Calculated properties

When an interstitial H atom in cubic calcium difluoride (defect charge -1, point group Oh) is calculated with HSE06 at r²SCAN's lattice, the average distance between the defect H atom and 8 neighboring F atoms is 2.501 Å.